optB88-vdW//rev-vdW-DF2 gives the elementary step cyclo[C(C(CH3)2)CHCHC(CH3)CHCH]* -> cyclo[C(C(CH2)(CH3))CHCHC(CH3)CHCH]* + H* on the Ru(10-11) surface (remark: not checked against measurements) a reaction energy (each species adsorbed separately) of -0.52 eV.
RPBE//rev-vdW-DF2 predicts that MoO2Cl2(ads) → MoOCl2(ads) + O(ads) on the Mo(110) surface (remark: this method puts whole depositions too far uphill) has a reaction energy (each species adsorbed separately) of -0.53 eV.
ωB97M-V//r2SCAN+rVV10 predicts that the reaction NMe3 → C3H9N* (in which the surface's N-Si bond parts; NMe3 = trimethylamine) on a-Si3N4 slab terminated by NH2 (4.3 nm⁻²) and NH (4.3 nm⁻²) (slab cell with a surface area of 1.16 nm²) (remark: not checked against measurements; its edge-sharing tetrahedra may be unusually reactive; one patch of a glass that a learned potential made; other bonds change too; the slab has a lower form) has a reaction energy (from the separated reactants to the adsorbed products) of -0.48 eV.
r2SCAN+rVV10 predicts that the reaction O-H* + SiH3Me → O-SiH2Me* + H2 (SiH3Me = methylsilane) on amorphous Al2O3 with 7.2 OH per 100 Å² of surface (slab cell with a surface area of 1.11 nm²) (remark: not checked against measurements; one patch of a glass that a learned potential made; the slab has a lower form) has a reaction energy (from the separated reactants to the separated products, with the surface annealed) of -0.80 eV.